Q: What does DFT-PBEsol give for HoCo3B2 in P6/mmm?
A: The density is 9.64 g/cm^3 and the total DOS at the Fermi energy is 0.49 per eV per atom.

Task: estimate the HSEsol result for orthorhombic AsMgPSn in I212121.
Answer: theoretical energy band gap 1.71 eV

Task: estimate the anisotropic Eliashberg theory in r2SCAN result for cubic N8NbTi7 in Fm-3m.
Answer: superconducting transition temperature from anisotropic Eliashberg theory with the r2SCAN functional 19.0 K

Task: estimate the DFT (r2SCAN) result for tetragonal CoNb4Si in P4/mcc (spin-orbit: if heavy).
Answer: ω_log (r2SCAN, with any SOC correction) 19.0 meV, London magnetic penetration depth of the defect-free crystal (r2SCAN plus any SOC correction) 95 nm, ξ_clean (r²SCAN, incl. spin-orbit coupling correction, if any) 27 nm, superconducting gap variation across the Fermi surface (r2SCAN, SOC-corrected where applicable) 33 %, λep⟨(ħω)²⟩ in r²SCAN, including any correction for spin–orbit coupling 337 meV² and μ₀H_c(0 K) 97 mT

Task: estimate the DD-r2SCANH with spin-orbit coupling result for olivine-type GeMg2S4.
Answer: theoretical energy band gap 4.10 eV

Task: estimate the r2SCAN+rVV10 result for LiGaTe2 in P-3m1.
Answer: cell volume per atom 29.0 A^3/atom

Q: What does r2SCAN's bands fitted to HSE06's (with spin-orbit coupling) give for monoclinic BiTe2 in C2/m (temperature: 600, bands: hse06, carriers: electrons, doping: 19)?
A: The band-gap energy of the bands employed, from HSE06 with spin-orbit coupling (SOC) is 0.15 eV.

Task: estimate the AMSET without the carriers' screening of phonons (r2SCAN's bands fitted to HSE06's, with spin-orbit coupling) result for triclinic SSi2Te in P1 (temperature: 900, bands: hse06, carriers: holes, doping: 19).
Answer: p-type Seebeck coefficient S (10¹⁹ cm⁻³, 900 K, AMSET) 498 uV/K, maximum p-type power factor at 900 K from AMSET 16.7 μW/(cm K²), AMSET best-axis power factor S²σ at optimal hole doping at 900 K 50.3 μW/(cm K²), p-type power factor anisotropy at 900 K (AMSET, best-axis peak over worst-axis value at the same doping) 64.4 and p-type zT_max at 900 K for an assumed κ_lat 0.83

Task: estimate the DFT (r2SCAN) result for monoclinic F5Hg2Te in C2 (wavelength: 326, thickness: 10).
Answer: reflectance difference between polarizations at 326 nm 28 points

Q: What does DFT (r2SCAN) give for monoclinic Ba(IO3)2 (barium iodate) in C2/c?
A: The bulk modulus B0 is 26 GPa.

Q: What does r2SCAN+rVV10 give for famatinite AlAs4Ga3?
A: The enthalpy of formation is -0.48 eV per atom.

Q: What does DFT (r2SCAN) give for the (221) surface of tetragonal Al2N4SnZn in P-42m (remark: may be polar)?
A: The γ_surf is 2.23 J/m2.

Q: What does DFT-PBEsol give for the (100) surface of triclinic AlBaGa3N6Th in P1?
A: The γ_surf is 1.12 J/m2.

Q: What does DFT (r2SCAN) give for CsZn2P2 in I4/mmm?
A: The bulk modulus B0 is 37 GPa.

Task: estimate the DFT (r2SCAN) result for trigonal Ge2O6Pt in P-31m.
Answer: elastic shear modulus 142 GPa and Young modulus 359 GPa

Q: What does an index that was given by hand give for BaY2S4 in Pnma (gap: HSE06, wavelength: 193, period: 100, width: 30, height: 150) (remark: with an index that was given by hand)?
A: The transmittance of the wire-grid polariser at a wavelength of 193 nm is 28 %, the refractive index n of the film at 193 nm is 2.21 and the Im(ñ) of the film at 193 nm is 1.17.

Q: What does Boltzmann equation in PET-MAD, on a structure that the potential relaxed and DFT didn't give for trigonal CaN2Zn2 in P-3m1 (temperature: 300)?
A: The orientationally averaged κph at room temperature from the BTE with MLIP force constants is 9.92 W m-1 K-1, the κph at room temperature along the most thermally conductive direction, from the BTE using a machine learning potential (MLP) is 10.59 W m-1 K-1, the lattice thermal conductivity along the least conductive direction at room temperature (BTE, machine-learned potential) is 8.59 W m-1 K-1, the max-to-min anisotropy ratio of the phonon thermal conductivity at room temperature from BTE calculations with a machine-learned force field is 1.23, the mean lattice contribution to the thermal conductivity at room temperature with all elements monoisotopic (Boltzmann equation, machine-learnt potential) is 10.26 W m-1 K-1 and the mode-averaged relative phonon linewidth ⟨Γ/ω⟩ (MLFF + BTE, 300 K) is 2.57 %.

Task: estimate the r2SCAN+rVV10 result for triclinic As4CaLi2Na3NbNi in P1.
Answer: bulk modulus B0 49 GPa

Q: What does hybrid DFT (HSE06) give for trigonal AlBe3CuO5 in P3m1?
A: The theoretical energy band gap is 3.71 eV.

Q: What does HSE06 with independent particles give for delafossite copper scandium oxide in R-3m (wavelength: 193)?
A: The HSE06 absorption coefficient at 193 nm is 52.10 per μm, the HSE06 high-frequency dielectric constant in the independent-particle approximation is 4.35 and the constringence from HSE06 hybrid-functional bands is 16.0.

Task: estimate the r2SCAN+U result for inverse spinel nickel gallate in Imma.
Answer: enthalpy of formation -1.95 eV per atom

Q: What does r2SCAN+D4 give for alpha-GeSe in Pnma?
A: The net magnetic moment μ is 0.00 Bohr magnetons per atom.

Q: What does the Bethe-Salpeter equation (on r2SCAN's bands) give for ZnGaAlSiN4 in Pc?
A: The S1 exciton binding energy (BSE) is 0.174 eV, the splitting between the lowest singlet and the lowest bright exciton is 0.000 meV and the E(first non-dark singlet) − E(S1) is 0.000 meV.

Task: estimate the DFT (r2SCAN) result for the (110) surface of InRhS3 in I41/amd.
Answer: γ_surf 0.65 J/m2

Q: What does DFT (r2SCAN) give for the (0001) surface of Na3Li3Lu4O9 in R3m (remark: may be polar)?
A: The γ_surf is 2.07 J/m2.

Task: estimate the DFT (r2SCAN) result for the (100) surface of zircon-type ZrSiO4.
Answer: ionization energy 7.73 eV

Task: estimate the hybrid DFT (HSE06) result for trigonal Ga2Se3Sn in P3m1.
Answer: theoretical minimum vertical gap between the valence and conduction bands 1.58 eV and theoretical band gap including spin-orbit coupling 1.43 eV

Q: What does DFT (r2SCAN) give for MgAlB4 in Cmmm?
A: The enthalpy of formation is -0.14 eV per atom.

Q: What does hybrid DFT (HSE06) give for tetragonal Cu7O9Sr2 in P42/mmc?
A: The net magnetic moment μ is 0.11 Bohr magnetons per atom.

Task: estimate the r2SCAN with the gap of HSE06, with independent particles result for tetragonal Ba2YNbO6 (BYNO) in I4/m.
Answer: Im(ñ) of the film at 193 nm 1.24 and refractive index n of the film at 193 nm 2.20

Q: What does r2SCAN, with PBEsol+U's ε∞ give for orthorhombic Ba3IrO9Sc2 in Immm?
A: The εs is 33.3.

Task: estimate the HSE06+D3 result for orthorhombic RhS3Sm in Pnma (remark: 4f levels left out).
Answer: theoretical minimum vertical gap between the valence and conduction bands 1.29 eV